DFT results

| crystal | symmetry | case | method | result | lab value |
|---|---|---|---|---|---|
| WRuCoNi | Pmmm, no. 47 | +1% equibiaxial strain in (001) | DFT (r2SCAN) | volume 13 Å³/atom | - |
| NaInSTe | Cc | on the lattice of NaGaSTe | DD-r²SCANH | computed band gap 3.3 eV | - |
| Ni2HfGe2 | I4/mmm | - | DFT-PBEsol | volume 14 Å³/atom | - |
| α-cristobalite GeO2 | P41212 | -1.5% biaxial strain in the (100) plane | DFT-PBEsol | computed band gap 3.4 eV | unstrained GeO2 (amorphous): optical gap = 5.6 eV (absorption edge, fused glass) |